DFT results

Within OFR2, HgCd3S2Se2 in R3m (remark: doubtful: the gap is so narrow that the bands may be inverted) is found to have an orientationally averaged effective hole mass (harmonic average) of 0.114 mₑ. CsKRb2Ag4Te4 in I4mm was studied in HLE16 (remark: doubtful), where its orientationally averaged effective hole mass (harmonic average) equals 0.857 mₑ. the sodium thorium chloride Na2ThCl6 in P-31m was studied in HSE06+D3(BJ), where its orientationally averaged effective hole mass (harmonic average) equals 1.415 mₑ, its polycrystalline shear modulus in the Voigt-Reuss-Hill approximation equals 7.37 GPa, its Young's modulus (Voigt–Reuss–Hill average) equals 18.94 GPa, its second-order elastic constant C11 equals 33.01 GPa, its second-order elastic constant C12 equals 11.30 GPa and its second-order elastic constant C13 equals 6.82 GPa. Rb2Sb2STe3 in P1 was studied in DFT (LDA) (remark: doubtful), where its orientationally averaged effective hole mass (harmonic average) equals 0.950 mₑ. Within DFT (r2SCAN), HgZnSe2 in Pmc21 is found to have an orientationally averaged effective hole mass (harmonic average) of 0.132 mₑ. lithium silicofluoride in P-31m was studied in DFT (PBEsol) (remark: doubtful), where its orientationally averaged effective hole mass (harmonic average) equals 6.368 mₑ. the rubidium thallium mercury sulfide RbTlHgS2 in P2/c was studied in DFT (PBEsol) (remark: doubtful), where its orientationally averaged effective hole mass (harmonic average) equals 0.771 mₑ. Within HISS, GaBiTeSe in Cm (remark: doubtful) is found to have an orientationally averaged effective hole mass (harmonic average) of 0.103 mₑ.